CaKSbCl₆ (P312, No. 149) | MS2 | computed smallest direct gap: 3.777 eV
Ga₄InP₂As₃ (Imm2, No. 44), -1.5% (001) biaxial strain | r2SCAN | average volume per atom: 22.4 Å^3/atom
V5Mn4Cu (P4/mmm), at 9 GPa | AM05 | average DOS within approximately ±0.2 eV of the Fermi level: 0.554 states/eV per atom
Rb3RhO4 (I4/mmm) | SCAN (remark: doubtful: the run may have ended in a false, metastable or unconverged electronic or spin state) | magnetization M: 0.00 μ_B/atom